Simulation summary

At the HSE06+D3(BJ) level, orthorhombic F5 N2 P1 [Immm, orthorhombic] shows an electron effective mass of 1.26 mₑ.
At the DFT-LDA level, In2Al5As7 [R3m] shows an electron effective mass of 0.06 mₑ.
According to TASK, rhombohedral Al1 Na1 O6 Pb1 Sn1 [R3, rhombohedral] has an electron effective mass of 0.34 mₑ.
At the SCAN level, cubic As1 Rh1 Ti1 [F-43m, cubic] shows an electron effective mass of 0.61 mₑ.
At the DFT-LDA level, orthorhombic Ca1 Cs2 Te2 [Ibam, orthorhombic] shows an electron effective mass of 0.27 mₑ.
According to GGA-PBEsol, tetragonal Ag1 Al2 Li1 Te4 [I-42m, tetragonal] has an electron effective mass of 0.17 mₑ.
According to DFT-LDA, CdAsS2Br [C2/m] has an electron effective mass of 0.30 mₑ.
At the GGA-PBEsol level, tetragonal Cl4 Li1 Mg1 Rb1 [I4mm, tetragonal] shows an electron effective mass of 0.45 mₑ.
According to DFT-LDA, monoclinic Cd2 Mg2 S2 Te3 Zn1 [Cm, monoclinic] has an electron effective mass of 0.12 mₑ.
According to DFT-LDA, rhombohedral Al1 Sb1 Te1 Zn1 [R3m, rhombohedral] has an electron effective mass of 0.11 mₑ.
According to r2SCAN+D3(BJ)-ATM, rhombohedral Hg1 Mg2 O3 [R-3m, rhombohedral] has an electron effective mass of 0.41 mₑ.
According to r2SCAN+D3(BJ), CaPbF6 [R-3] has an electron effective mass of 1.05 mₑ.
According to rMS-RPBEl, monoclinic Cu4 K2 Li1 Na1 Se4 [C2/m, monoclinic] has an electron effective mass of 0.08 mₑ.
According to GGA-PBEsol, rhombohedral Ag3 K3 Sb2 [R-3m, rhombohedral] has an electron effective mass of 0.24 mₑ.
According to r²SCAN, monoclinic Ac1 Ag1 K1 Sc1 Se4 [P2/m, monoclinic] (remark: doubtful) has an electron effective mass of 0.59 mₑ.
At the GGA-PBEsol level, Cu2MnZrSe4 [Fmm2] (remark: doubtful) shows an electron effective mass of 0.58 mₑ.
According to optPBE-vdW, monoclinic Cu1 In1 Mg1 S3 [Cm, monoclinic] has an electron effective mass of 0.15 mₑ.
At the DFT-LDA level, orthorhombic Al1 In1 Te3 [Cmc2_1, orthorhombic] shows an electron effective mass of 0.63 mₑ.
At the vdW-DF-cx level, rhombohedral Au1 Bi2 K4 Rb1 [R-3m, rhombohedral] shows an electron effective mass of 0.14 mₑ.
According to GGA-PBEsol, YTeH [P-6m2] (remark: doubtful) has an electron effective mass of 0.28 mₑ.
According to GGA-PBEsol, trigonal F6 Hf1 Li1 Na1 [P312, trigonal] (remark: doubtful) has an electron effective mass of 0.61 mₑ.
According to rev-vdW-DF2, LiTlS [P4/nmm] has an electron effective mass of 0.27 mₑ.
At the optB86b-vdW level, monoclinic Na2 O4 Sb1 Y1 [P2/m, monoclinic] shows an electron effective mass of 0.45 mₑ.
At the GGA-PBEsol level, orthorhombic Au1 Li1 O2 [Cmcm, orthorhombic] shows an electron effective mass of 0.84 mₑ.